Calculated properties

Calculations on the reaction O-H* + WF6 → O-WF5* + HF (first ligand exchange) on SiO2(101) (α-cristobalite) with 2.4 trimethylsiloxy groups and 2.4 OH per nm² (simulation box cross-sectional area: 1.63 nm2) with transition-state theory on r²SCAN+rVV10 (remark: this method missed its lab check on barriers) yield a log10 surface reaction rate constant (s⁻¹, from the adsorbed state, 300 °C) of 3.6 and a log10 surface reaction rate constant (s⁻¹, from the adsorbed state, 400 °C) of 4.8.